According to r2SCAN ΔSCF on r2SCAN+rVV10 geometries, a surface Hf atom (bonded to 6 O, and to Cl of the adsorbate; 1.5 Å below the adsorbate-free surface's top heavy atom; one of 2 alike) beside reacted SiMeCl3 (split into CH3Cl2Si (on Hf and O) and Cl (on Hf)) on (-111)-oriented monoclinic HfO2 after surface hydroxylation (2.3 × 10¹⁴ terminal and 2.3 × 10¹⁴ bridging OH groups/cm²) (adsorbed at an areal density of 0.76/nm²) (remark: its lab check passed, but had no case like this; its calibration, in a metal, may not carry over; other products may be lower; less sure for a transition metal in a compound) has a Hf 4f7/2 core-level binding energy (CLBE, from the surface's pre-adsorption vacuum level, aligned to one measured peak) of 21.41 eV.